Within HISS, a tetragonal SrAg2SbAs(1 0 0) slab (space group No. 129) (6.9 Å slab) (remark: doubtful: it includes the strain energy of another functional's geometry) is found to have a surface energy of 0.62 J/m2. Within r²SCAN+rVV10, the (110) surface of RuSn4 (space group Ccce) (11.0 Å film) (remark: doubtful: it includes the strain energy of another functional's geometry) is found to have a surface energy of 0.98 J/m2. The (11-20) surface of TaCrGaC (space group P-3m1) (6.0 Å film) was studied in HSE06 hybrid DFT (remark: doubtful: it includes the strain energy of another functional's geometry), where its surface energy equals 1.64 J/m2. a tetragonal Rh4Pt5Zn(1 0 1) slab (space group No. 123) (5.4 Å slab) was studied in WC (remark: doubtful: it includes the strain energy of another functional's geometry), where its surface energy equals 2.42 J/m2.